Simulation summary

Crystal, System, Method, Remark, Quadrupole coupling C_Q of ¹¹⁵In [MHz], Field-gradient asymmetry η
a-InGaZnO4 at a low density of 5.24 g/cm³, "In atom (with a share of the trapped electrons; neighbours O at 2.16, 2.21, 2.29 and 2.62 Å; nearest metal Zn at 3.09 Å; 3.19 Å from the defect) at an O vacancy holding one H (charge -1; as H on metal; the missing O was bonded to 1 In, 1 Ga and 1 Zn; nearest metals Ga at 1.7 Å, Zn at 1.9 Å, Zn at 2.9 Å, In at 3.2 Å and In at 3.6 Å)", LAK on r2SCAN geometries, "such values missed their lab check, which had only other elements; a learned potential made the glass; it may ionize in a larger cell; metals trap two of the electrons, and in HSE06 such forms are almost never as stable as charge +1", -138, 0.54